Calculated properties

| compound | space group | case | method | remark | result |
|---|---|---|---|---|---|
| BaSrScFeO6 | F-43m | on the lattice of BaSrLaFeO6 | PBEsol | - | average nearest-neighbor distance 2.165 angstrom; mean distance between the scandium site and the 6 closest atoms 2.197 angstrom |
| Ga6Se5S | P3m1, #156 | - | r²SCAN+D3(BJ) | - | electron effective mass 0.17 m0 |
| strontium palladium fluoride (SrPdF6) | R-3, #148 | - | r²SCAN | doubtful | hole conductivity effective mass (directional harmonic mean) 3.494 m0 |
| intermetallic V5CuFe4 | P4/mmm, #123 | - | r²SCAN | doubtful: it relaxed to a cell whose proportions differ from the given one's by over 8% | net spin moment 0.01 Bohr magnetons per atom |
| lanthanum zinc silicide (LaZnSi2) | P2_1/m, #11 | - | HSE06 | - | N(E) within ~0.2 eV of E_F 0.262 states/eV per atom |
| Ni4Cu3 | I4/mmm | +1.5% biaxial strain in the (001) plane, other dimensions held | PBEsol | - | calculated bandgap 0.00 eV |
| Al5N3PSb | R3m, #160 | - | OFR2 | - | N(E) within ~0.2 eV of E_F 0.160 states/eV per atom |
| TaMoSSe3 | P-3m1, #164 | under 8 GPa pressure | vdW-DF2 | - | N(E) within ~0.4 eV of E_F 0.376 states/eV per atom |
| cubic double perovskite Sr2AlTaO6 | - | +1.5% biaxial strain in (110), no Poisson relaxation | r²SCAN | - | average nearest-neighbor distance 2.107 angstrom; minimum first-shell coordination distance d_min of Al 1.931 angstrom; maximum distance from Al to its first-shell neighbors 1.953 angstrom |
| GeSb4S7 | P-3m1, #164 | - | HSE06 | - | calculated bandgap 0.78 eV |
| Hf4NbCN4 | R3m, #160 | at the lattice parameters of Ti4NbCN4 | PBEsol | - | N(E) within ~0.2 eV of E_F 0.248 states/eV per atom |
| CuInSn2O6 | R3 | - | OFR2 | doubtful: the average over energy may be far from the value at the Fermi level itself, and can even change the other way | N(E) within ~0.2 eV of E_F 0.744 states/eV per atom |